Within transition-state theory on ωB97M-V//r2SCAN+rVV10, the reaction [C2H3O2]* + HfI4 → I* + [C2H3O2]HfI3 at a full inhibitor layer of acetic acid (bound by AcOH + OH* → C2H3O2* + H2O; 3.4 per nm²) on amorphous SiO2 with 4.1 OH/nm² (in-plane cell area 1.45 nm², pressure of the gas 10 Pa) (remark: not checked against measurements; one patch of a glass that a learned potential made; the slab has a lower form; with estimated vibrations) is found to have a log k (base 10, k in s⁻¹) for the surface reaction from the adsorbed state at 250 °C of -6.9.